First-principles data

formula; space group; system; functional; work function [eV]
Pd3Ti; P63/mmc, hexagonal; (10-13) facet; r2SCAN meta-GGA; 4.6
RuMgB2; Pnma, orthorhombic; (101) facet; r2SCAN meta-GGA; 3.5
GaFe9; P4/m, tetragonal; (431) facet; r2SCAN meta-GGA; 4.1
Sr4NiOsO8; Cmmm; (100) surface; r2SCAN meta-GGA; 4.1
Ti10O19; C2/m, monoclinic; (010) facet; DFT (PBEsol); 4.3
Al6Ru2Ni3; Immm, orthorhombic; (101) facet, spin-paired calculation; r2SCAN meta-GGA; 4.3
RhRu2Ge3; P212121, orthorhombic; (301) facet; r2SCAN meta-GGA; 5.0
CoFeP; P-62m, hexagonal; (10-10) facet; r2SCAN meta-GGA; 4.5